Computed values

According to r2SCAN+rVV10, Li_{i} in GaAlSb2 (P-4m2, no. 115) (chemically ordered alloy) has a Bader charge on Li for defect charge state q = +1 of 0.88 e.
At the r2SCAN meta-GGA level, Hf on La's site next to N on O's site in hexagonal La2O3 (P-3m1) (charge -2, at a 4-fold site of O, C1 but nearly Cs symmetry, atom: the defect's N, with 1 Hf, 3 La and 1 O as neighbours) shows a highest local vibrational mode (LVM) frequency with only this atom allowed to move of 645 1/cm, a second-highest vibrational wavenumber from the single-atom partial Hessian (all other atoms frozen) of 401 1/cm and an Einstein-oscillator wavenumber ν̃_E for one atom vibrating along its axis of smallest force constant in an otherwise rigid lattice of 314 1/cm.
According to r2SCAN ΔSCF on r2SCAN+rVV10 geometries, an F atom (in F5W; bonded to W; F-W 1.83 Å; one of 2 alike) of the adsorbed product of the step WF6 → WF5* + F* on adsorbate-free Ir(111) (coverage 0.98 × 10¹⁴ cm⁻²) (remark: not checked against measurements; the product may have lower forms) has a ΔBE(F 1s) vs. F bonded to W in WF6(g) (adsorbate-free surface work function Φ added) of -3.41 eV, a F 1s BE shift, initial-state part (adsorbate-free surface WF added, reference: F bonded to W in gas-phase WF6) of -0.67 eV and an electronic relaxation part of the work-function-corrected fluorine 1s XPS shift vs. F attached to W in WF6 vapour (Φ of the adsorbate-free surface added) of -2.74 eV.
At the r2SCAN meta-GGA level, an O atom (neighbours Zn at 1.91 Å (which has 4 O), Ga at 1.93 Å (5 O), In at 2.06 Å (5 O); 3.18 Å from the defect) at an O vacancy with one H 2.3 Å away (charge -1; as H on metal; the missing O was bonded to 3 In and 1 Ga; the metals nearest to the vacant site are In at 1.9 Å, In at 1.9 Å, Ga at 2.1 Å, In at 2.6 Å and Ga at 3.6 Å) in amorphous InGaZnO4 (a-InGaZnO4) (remark: such values missed their lab check; a learned potential made the glass; it may ionize in a larger cell; metals trap two of the electrons, and in HSE06 such forms are almost never as stable as charge +1) shows a NQCC C_Q for ¹⁷O of 6.01 MHz and a quadrupole asymmetry parameter η of 0.73.
According to PBE0-D3(BJ)/SMD//B3LYP-D4, the aqueous reaction CH3C(O)OOH + Si(OH)3(Si(GeH3)2(SiH3)) → CH3COOH + Si(OH)3(OSi(GeH3)2(SiH3)) (undissociated molecules at 1 mol/L in pure water, no explicit solvent) (remark: checked against only a few measurements) has a Gibbs free energy change for the reaction at 25 °C of -488.4 kJ/mol.
At the RPBE level, Sc solute at the bcc Mo Σ3 (110) twist boundary (areal solute density 1.19 atoms/nm²) (remark: the same calculation in r2SCAN missed its lab check; the solute's site lies off the boundary plane) shows a ΔE_seg of the lowest-energy segregation site vs. the most stable bulk Mo site (negative = favourable) of 0.12 eV.
According to HSE06 hybrid DFT, an N vacancy with added F near the SiO2/GaN(1-100) interface (0.5 angstroms inside the GaN from interface 1) (remark: one site in one model; not checked against measurements) has an energy to release F into an interstitial site 5.2 Å into GaN, Fermi level at the GaN conduction-band minimum of 2.92 eV.
At the rev-vdW-DF2 level, Al_Sn in free-standing puckered monolayer SnS (remark: not checked against measurements) shows an E_f(q=0) relative to fcc Al and α-Sn of -0.21 eV.
At the r2SCAN meta-GGA level, a Zn atom (bonded to 4 O; to 5 O without the defect; 2.93 Å from the defect) at interstitial H (charge -1; as a hydroxyl; nearest metals Zn at 2.3 Å, Zn at 2.4 Å, Zn at 2.5 Å, In at 2.9 Å and Zn at 2.9 Å) in amorphous In-Ga-Zn oxide (In:Ga:Zn = 5:1:6) (remark: not checked against measurements; a learned potential made the glass; it may ionize in a larger cell; metals trap two of the electrons, and in HSE06 such forms are almost never as stable as charge +1; includes a lasting rearrangement of the glass; without the cell's charged background, about 0.2 eV higher per unit of positive charge; with the core hole its sign may differ) shows an initial-state Zn 1s core-level shift (CLS) from the mean Zn binding energy in the defect-free film of 0.34 eV and a defect-induced initial-state shift in the Zn 1s binding energy of the same atom of 0.27 eV.
According to PBEsol ΔSCF on r2SCAN+rVV10 geometries, a C atom (bonded to 3 H and C) of intact adsorbed EtOH on hydroxylated monoclinic HfO2(-111) slab carrying 2.3 terminal OH groups, 2.3 bridging OH groups and 2.3 H2O molecules per square nanometer of surface (coverage 0.76 × 10¹⁴ cm⁻²) (remark: its lab check passed, but had no case like this) has a C 1s BE (vs. E_vac of the adsorbate-free surface, one-point calibration to experiment) of 290.60 eV.
At the transition-state theory on PBEsol with r2SCAN+rVV10's prefactor level, a stepped Pt(100) surface with a single W adatom at a close-packed step (remark: the same calculation in r2SCAN+rVV10 missed its lab check on barriers; the adatom is metastable, as it's lower once it enters or rearranges the surface; the prefactor is assumed, and may be tenfold off; only a scale, as the barrier is under 3 kT) shows an exchange rate per path for step descent at 250 °C of 2.1e+11 s⁻¹ and an exchange rate per path for step descent at 400 °C of 3.9e+11 s⁻¹.
According to r2SCAN meta-GGA, an O atom (bonded to 4 In at 2.07 to 2.22 Å) in amorphous In-Zn oxide (In:Zn = 5:1) (defect-free, quenched sample 7) (remark: such values missed their lab check; a learned potential made the glass; the sign means little, as η is near 1) has a NQCC C_Q for ¹⁷O of 2.46 MHz and a quadrupole asymmetry parameter η of 0.98.
According to r2SCAN meta-GGA, the (Ga_{Si} + Mg_{Si}) complex in 4H-SiC (4H polytype, charge -1, Cs symmetry, local vibrational mode: the highest of 3, mostly of atoms other than the defect's Mg, in a phonon gap) (remark: its lab check passed, but had no case like this; the ground state's spin is unsure) has a harmonic vibrational frequency of 705 1/cm, a harmonic mode frequency ω (defect Mg as ²⁶Mg instead of ²⁴Mg) of 704 1/cm and a harmonic frequency with ¹³C replacing one ¹²C atom 2.05 Å from the defect's Mg of 691 1/cm.
According to PBEsol ΔSCF on r2SCAN+rVV10 geometries, a C atom (in a molecule with no bond to the surface; bonded to 4 C) of intact adsorbed tBuCOOH on β-Si3N4(0001) termination carrying 6.0 NH2 + 6.0 NH per nm² (coverage 0.67 × 10¹⁴ cm⁻²) (remark: not checked against measurements) has a core-level C 1s binding-energy shift (relative to C bonded to 4 C in gaseous tBuCOOH) of -1.78 eV.
According to PBE0-D3(BJ) on r2SCAN+rVV10 geometries, the reaction Al-O + NH3 → Al-NH2 + H-O of one molecule with one Al-O bond in non-crystalline LaAlO3 (one reaction site chosen for a low transition state: 1.78 Å bond, attacked Al 4-fold coordinated by O, leaving O linked to 2 Al and 2 La, making angles of 99°, 109° and 136° with the bond) (remark: barely checked against measurements; a learned potential made the glass; other bonds change too; probably about 0.2 eV too low, to judge by coupled cluster on molecules; the search is unsure in glasses with a metal; includes a lasting rearrangement of the glass) has a barrier height ΔE‡ relative to the infinitely separated molecule and glass of 0.38 eV.
According to PBEsol ΔSCF on r2SCAN+rVV10 geometries, a C atom (bonded to 3 H and Si; one of 3 alike) of intact adsorbed SiMe3(NMe2) on Al2O3 (amorphous, 7.2 surface OH per nm²) (coverage 0.90 × 10¹⁴ cm⁻²) (remark: not checked against measurements; one small patch, and a learned potential made the glass; the surface is metastable, as it has a lower form) has a C 1s core-level shift (CLS) from the C site with 3 H and one Si as nearest neighbors in an isolated DMATMS molecule of -0.05 eV.
According to HSE06 (relaxed in HSE06), F on O's site in amorphous Ga-Zn oxide (Ga:Zn = 1:1) (at an O site originally bonded to Ga at 1.85 Å, Ga at 1.86 Å, Ga at 1.87 Å, Fermi level at the conduction band minimum, against ½F2 and ½O2) (remark: a learned potential made the glass; not checked against measurements; one site in one model) has a formation energy in charge state +1 of 0.13 eV.
According to r2SCAN meta-GGA, an In atom (neighbours O at 2.08, 2.10, 2.11, 2.13 and 2.16 Å; nearest metal Ga at 2.88 Å) in amorphous In-Ga-Zn oxide (In:Ga:Zn = 2:3:1) (defect-free, quenched sample 8) (remark: not checked against measurements; a learned potential made the glass) has an initial-state In 1s core-level shift (CLS) from the mean In binding energy in the defect-free film of -0.33 eV.
According to HSE06 hybrid DFT, the (F_{O} + Ga_{Mg}) complex in MgO (Fm-3m, no. 225) (charge +1, spin 1/2, about C4v symmetry, nucleus: Ga with 5 O at 1.94 to 2.15 Å, part of the defect and with the most spin) (remark: this charge is never the stable one) has a ⁶⁹Ga quadrupole coupling constant of -23.1 MHz, a η of 0.00, a spin-up minus spin-down electron count in the atom's Voronoi cell of 0.411 electrons, a s-orbital spin population in the atom's PAW sphere of 0.305 electrons, a spin-up minus spin-down p occupation in the atom's PAW sphere of 0.070 electrons and a d contribution to the site's PAW-sphere spin magnetisation of 0.001 electrons.
According to DFT (PBEsol), the band of the antisymmetric N-C stretch of CH3 bonded to N (mixed with the rock of CH3 bonded to C; 2 modes per cell) at the reacting site after the step O-H* + Mo(NtBu)2(NMe2)2 → O-Mo(NtBu)2(NMe2)* + HNMe2 on α-cristobalite SiO2(101) slab bearing 4.9 single silanols (≡Si-OH) per square nanometer of surface (1.6 nm² surface cell) (remark: such values missed their lab check in r2SCAN+rVV10; the product may have lower forms) has an intensity-weighted ⟨ν̃_harm⟩ of 1152 1/cm.
At the HSE06 hybrid DFT level, Fe_{i} in fluorite CeO2 (each chemical potential set to the energy per atom of the pure element) (remark: a lower state may be missing; a hybrid suits this metal reservoir poorly; not checked against measurements) shows a formation energy at the VBM for charge state +1 of -1.39 eV and a formation energy at the VBM for charge state 0 of 1.64 eV.
At the HSE06 on r2SCAN geometries level, an In atom (bonded to 5 O; 2.74 Å from the defect) at interstitial H (charge +1; as a hydroxyl; nearest metals In at 2.4 Å, Zn at 2.4 Å, In at 2.7 Å, Zn at 2.7 Å and In at 2.7 Å) in amorphous InZnO_x (In/Zn = 1/1) (remark: such values missed their lab check, which had only other elements; a learned potential made the glass) shows a nuclear quadrupole interaction constant C_Q(¹¹⁵In) of 212 MHz.
According to ωB97M-V/SMD//B3LYP-D4, the hydrolysis of the Si–Cl bond in Si(SiH3)3–Cl (a cluster model of halogen-etched silicon) in aqueous solution (microsolvated by 4 additional waters, in pure water, associative channel) (remark: this method missed its lab check) has a ΔG‡ at 25 °C (maximum rise in G from the reactants or any prior minimum) of 27.8 kJ/mol and a log₁₀(k_TST/s⁻¹) per bond (pure H₂O, 25 °C) of 7.9.
According to r2SCAN meta-GGA, the O-site Cl dopant in a-Ga2O3 (O site, first coordination shell in the undefected structure: 3 Ga at 1.86, 1.86, 1.89 Å) (remark: a learned potential made the glass; not checked against measurements; one site in one model; one of its charges may have a lower form; may include the glass's own relaxation; includes a lasting rearrangement of the glass) has a transition level ε(+1/-1) measured down from the CBM of -0.45 eV.
At the RPBE//rev-vdW-DF2 level, Ir(PF3)* → Ir* + PF3* on the Si-terminated IrSi(011) surface (b < a < c setting) with 16.5 Si nm⁻² preadsorbed (supercell area of 1.57 nm²) (remark: the surface itself rearranges; only an estimate, as no saddle converged; it binds differently on the clean surface) shows an ETS(covered) − ETS(clean), both relative to the gas phase of -2.36 eV.
At the harmonic transition-state theory on RPBE//rev-vdW-DF2 level, the dissociation of adsorbed HCHO into HCO* and H* on Ru(0001) bearing 1.3 1,5-cyclooctadiene per nm² (1.59 nm² cell, cod: 1,5-cyclooctadiene) (remark: any barrier to entering the layer is left out) shows a base-10 logarithm of the reaction probability per incident gas molecule at 300 °C, if not blocked by the layer of -0.4.
According to rev-vdW-DF2, the reaction Nb(CH3)3Cl2* → Nb(CH2)(CH3)2Cl2* + H* on Si-terminated NbSi2(10-12) precovered with 9.8 H per nm² (1.53 nm² cell) (remark: the surface itself rearranges; the layer rearranges into a higher form than its reference, and a lower one may exist) has a length of the breaking C-H bond in the transition state of 1.72 angstrom, a magnitude of the imaginary vibrational wavenumber at the saddle point, slab kept rigid of 753 1/cm, a net charge on the adsorbate at the saddle point (Bader partitioning) of -1.52 e and a zero-point energy correction to the forward activation energy of -0.13 eV.
According to HSE06-D3(BJ)//r2SCAN+rVV10, the ligand transfer F* + Sn(acac)2 → acac* + SnF(acac), which hands acac to the added Hf atom (originally bonded to 6 F) on HfF4(100) with one added HfF4 unit (1.52 nm² supercell) (remark: r2SCAN+rVV10 missed its lab check on barriers; a lower path may exist) has a forward activation barrier starting from the adsorbed reactant of 0.06 eV, a ΔETS (relative to the separated reactants) of -1.57 eV and a barrier for the reverse step, starting from the adsorbed products of 0.96 eV.
According to r2SCAN meta-GGA, InAs (F-43m) with Y on 1.56% of the In sites (2.8×10²⁰ cm⁻³) (periodic array of neutral dopants, at the undoped r2SCAN+rVV10 lattice, no spin-orbit coupling) (remark: not checked against measurements) has a v_doped/v_undoped (conduction band velocity, supercell folding corrected, at the filling level for one electron per dopant) of 0.99, an unfolded conduction band (CB) weight at the Fermi level for an electron density equal to the dopant density of 96 %, a relative Y weight in conduction-band states at the one-electron-per-dopant filling level of 0.6 % and a projected weight of the undoped conduction band on the atom to be replaced, at the level one electron per dopant would reach of 1.0 %.
At the transition-state theory on HSE06-D3(BJ)//r2SCAN+rVV10 level, the etch step (*Ge)2(*GeH)Ge(CH3) + HF(g) → (*Ge)2GeF(CH3) + *GeH2 (HF breaking the Ge-Ge dimer bond) on Ge(100)-(2×1), with one H on each dimer atom (1.28 nm² cell) (remark: r2SCAN+rVV10 missed its lab check on barriers) shows a log₁₀[r(1 Torr, 25 °C)/s⁻¹] for reaction from the gas phase (r per free site) of -18.5, a log₁₀[r(1 Torr, 250 °C)/s⁻¹] for reaction from the gas phase (r per free site) of -9.3, a log₁₀[r(1 Torr, 600 °C)/s⁻¹] for reaction from the gas phase (r per free site) of -4.2 and a common logarithm of the rate coefficient in s⁻¹ for crossing the barrier from the adsorbed state at 25 °C of -12.0.
According to HSE06 on r2SCAN geometries, an O atom (bonded to 1 In and 2 Ga at 1.84 to 2.11 Å) in amorphous indium gallium zinc oxide with an atomic ratio of In:Ga:Zn = 1:4:1 (pristine structure from quench run 3) (remark: such values missed their lab check; a learned potential made the glass) has a NQCC C_Q for ¹⁷O of 6.08 MHz.
According to RPBE-D3(0) on r2SCAN+rVV10 geometries, one H2 molecule on free-standing graphene with a four-atom hole (one C and its three neighbours) (remark: r2SCAN+rVV10 missed its lab check on the few such cases measured) has an E_ads (physisorption, negative = bound) of -0.058 eV.